{"formula": "Al2GeSe", "sg": "I-42d", "xc": "r2SCAN", "mass-specific isochoric heat capacity at 298 K [J/g·K]": 0.435}
{"formula": "CoNaO6SmW", "sg": "P21, #4", "xc": "r²SCAN+U", "mass-specific isochoric heat capacity at 298 K [J/g·K]": 0.383}
{"formula": "CaO4Sr3", "sg": "Cmmm, #65", "xc": "r2SCAN", "mass-specific isochoric heat capacity at 298 K [J/g·K]": 0.482}
{"formula": "IrO6Sc3", "sg": "R-3, #148", "xc": "r2SCAN", "mass-specific isochoric heat capacity at 298 K [J/g·K]": 0.445}
{"formula": "Ca2O4Si", "sg": "P21/c, #14", "xc": "r2SCAN", "mass-specific isochoric heat capacity at 298 K [J/g·K]": 0.731}
{"formula": "O6WY2", "sg": "P2/c, #13", "xc": "r2SCAN", "mass-specific isochoric heat capacity at 298 K [J/g·K]": 0.371}
{"formula": "Na2MgGeO4", "sg": "Pc", "xc": "r2SCAN", "mass-specific isochoric heat capacity at 298 K [J/g·K]": 0.738}
{"formula": "Cl2LiRb", "sg": "Cmcm, #63", "xc": "r²SCAN+rVV10", "mass-specific isochoric heat capacity at 298 K [J/g·K]": 0.567}